solid Fe2(C4H8Se2)(CO)6 (C4H8Se2 has SMILES CC(C[Se-])C[Se-]), orthorhombic molecular crystal, Pnma (No. 62), Z = 4 by rev-vdW-DF2 => shortest non-bonded Fe...O distance between molecules 3.68 Å